{"formula": "AuPdYMg", "sg": "F-43m", "xc": "MS2", "N(E) within ~0.2 eV of E_F [states/eV per atom]": 0.562, "Fermi velocity averaged over the Fermi surface [10⁵ m/s]": 6.939}
{"formula": "NiRhAl2", "sg": "P4/mmm", "xc": "SCAN", "N(E) within ~0.2 eV of E_F [states/eV per atom]": 0.536, "Fermi velocity averaged over the Fermi surface [10⁵ m/s]": 4.821}